Simulation summary

Task: estimate the r2SCAN+rVV10 result for ZnKSbS3 in P2_1/m.
Answer: distance to the next valence band 0.06 eV

Task: estimate the r²SCAN result for ilmenite AgSbO3 in R-3.
Answer: distance to the next valence band 0.00 eV

Q: What does r²SCAN give for CsRaSiO3(OH) in P21?
A: The distance to the next valence band is 0.00 eV.

Q: What does r2SCAN+rVV10 give for SnLi2GeCl6 in R3?
A: The distance to the next valence band is 0.09 eV.

Q: What does r²SCAN give for MgLiNaSe2 in P3m1?
A: The distance to the next valence band is 0.00 eV.

Task: estimate the r2SCAN+rVV10 result for C6H10N3O11P2Tb in C2/c.
Answer: distance to the next valence band 0.00 eV

Q: What does r²SCAN give for W2CdLi2O8 in P-1?
A: The distance to the next valence band is 0.49 eV.

Q: What does r2SCAN+rVV10 give for C8H12BClN4Se2Zn in P-1?
A: The distance to the next valence band is 0.13 eV.

Q: What does r2SCAN+rVV10 give for Rb3Nb2AsSe11 in Cc?
A: The distance to the next valence band is 0.00 eV.

Q: What does r2SCAN+rVV10 give for CsLi2TlCl6 in Cm?
A: The distance to the next valence band is 0.06 eV.

Task: estimate the r²SCAN result for AlAuTi in F-43m.
Answer: distance to the next valence band 0.00 eV

Q: What does r2SCAN+rVV10 give for ThIn3Cl7 in Cm?
A: The distance to the next valence band is 0.25 eV.

Q: What does r2SCAN+rVV10 give for Bi2PrRb3Se6 in C2/m?
A: The distance to the next valence band is 0.09 eV.

Task: estimate the r2SCAN+rVV10 result for PdC10N2H8Cl4 in P-1.
Answer: distance to the next valence band 0.38 eV

Task: estimate the r2SCAN+rVV10 result for K2TeBr4 in I4/mmm.
Answer: distance to the next valence band 0.86 eV

Task: estimate the r²SCAN result for Ga2Ba2O5 in Imma.
Answer: distance to the next valence band 0.00 eV

Task: estimate the r²SCAN result for Li2GeSe3 in Cc.
Answer: distance to the next valence band 0.17 eV

Task: estimate the r²SCAN result for NbTaO2N2 in C2/m.
Answer: distance to the next valence band 0.06 eV

Q: What does r2SCAN+rVV10 give for In2ZnSe3S in P1?
A: The distance to the next valence band is 0.01 eV.

Q: What does r2SCAN+rVV10 give for CuLaCaSe3 in Cmcm?
A: The distance to the next valence band is 0.00 eV.

Task: estimate the r²SCAN result for RhGaF6 in R-3.
Answer: distance to the next valence band 0.03 eV

Task: estimate the r²SCAN result for PrLi3P2 in P-3m1.
Answer: distance to the next valence band 0.10 eV

Task: estimate the r2SCAN+rVV10 result for Cs2TeI4Cl2 in I4/mmm.
Answer: distance to the next valence band 0.60 eV

Task: estimate the r²SCAN result for In2Ba2O5 in P4/mmm.
Answer: distance to the next valence band 0.02 eV